DFT results

crystal, symmetry, case, method, remark, substitution energy [eV]
Hf4BN2, Cmcm, "S-for-N substitution, site fraction 1/12", MACE-MPA-0 (machine-learned potential), -, 1.52
Lu2ScAlO6, C2/m, "Zr-for-Sc substitution, site fraction 1/4", r2SCAN+D3(BJ)-ATM, -, 2.51
TiNbMo2, P4/mmm, "Pb substituting for Mo, 1 in 16", r2SCAN+rVV10, doubtful, 0.04
CaHf2Ir2, I4/mmm, "Sc-for-Hf substitution, site fraction 1/10", r²SCAN, -, 0.04
In2SeS, P3m1, "Br substituting for Se (site 2 of 3), 1 in 9", r2SCAN+D3(BJ), -, 0.96
Cr3Si-type Ti3Pt, -, "W-for-Pt substitution, site fraction 1/8", PET-OMAD-S (machine-learned potential), -, 2.76
Ir2Pt, I4/mmm, "Ga-for-Pt substitution, site fraction 1/9", GGA-PBEsol, -, -0.98
HfNi2Si2, I4/mmm, "Mg-for-Hf substitution, site fraction 1/5", MACE-MPA-0 (machine-learned potential), -, 1.87